First-principles data

Q: What does HSE give for CsRb2BiF6 in Pmmm?
A: The heat of formation is -2.62 eV/atom.

Q: What does r2SCAN+rVV10 give for AcAuBi2 in P4/nmm?
A: The heat of formation is -0.71 eV/atom.

Q: What does r²SCAN give for LaAuBi2 in P4/nmm?
A: The heat of formation is -0.72 eV/atom.

Q: What does r²SCAN give for CaCuZnP2 in P3m1?
A: The heat of formation is -0.69 eV/atom.

Task: estimate the HSE result for BiGeAsO6 in P312.
Answer: heat of formation -1.42 eV/atom

Q: What does r²SCAN give for Ca2LaPd in Pnma?
A: The heat of formation is -0.40 eV/atom.

Task: estimate the r2SCAN+rVV10 result for SrHgO2 in R-3m.
Answer: heat of formation -1.88 eV/atom

Q: What does r²SCAN give for ReAl2 in P6222 (treated as non-magnetic)?
A: The heat of formation is -0.33 eV/atom.

Task: estimate the r²SCAN result for Li3Be2I7 in C2/m.
Answer: heat of formation -0.97 eV/atom

Q: What does r²SCAN give for KCuH3 in Pm-3m?
A: The heat of formation is -0.01 eV/atom.

Task: estimate the GGA-PBEsol result for MgAuCd in I4mm.
Answer: heat of formation -0.36 eV/atom

Task: estimate the r²SCAN result for LaNiN in P42/mmc.
Answer: heat of formation -0.95 eV/atom

Q: What does r²SCAN give for radium in Fm-3m?
A: The heat of formation is 0.02 eV/atom.

Q: What does r²SCAN give for BaZnSi2O6 in Pmmm?
A: The heat of formation is -2.33 eV/atom.

Q: What does r²SCAN give for LaZn4Ga in Cmmm?
A: The heat of formation is -0.38 eV/atom.

Q: What does r2SCAN+rVV10 give for potassium plumbate in Cmc21?
A: The heat of formation is -1.42 eV/atom.

Experimentally, NaAlO2 (Pna21) has a formation enthalpy of -1137.3 kJ/mol (298 K).
Q: What does r²SCAN give for sodium aluminate in P4/nmm?
A: The heat of formation is -2.55 eV/atom.

Q: What does r²SCAN give for SrGe2OF4 in I4/mmm?
A: The heat of formation is -2.58 eV/atom.

Task: estimate the r²SCAN result for TaNiB2 in Pnma.
Answer: heat of formation -0.67 eV/atom

Task: estimate the r²SCAN result for Ta2W in I4/mmm.
Answer: heat of formation -0.08 eV/atom

When CdGeP2 (I-42d) is measured, the formation enthalpy is -97.2 kJ/mol, or -0.252 eV/atom.
Q: What does r²SCAN give for cadmium germanium phosphide chalcopyrite?
A: The heat of formation is -0.17 eV/atom.

Task: estimate the r²SCAN result for thorium monoselenide in P-6m2.
Answer: heat of formation -1.64 eV/atom

Q: What does r²SCAN give for CsAuF2 in P4/mmm?
A: The heat of formation is -1.85 eV/atom.

Q: What does r2SCAN+rVV10 give for CsBeCl3 in Pm-3m?
A: The heat of formation is -1.69 eV/atom.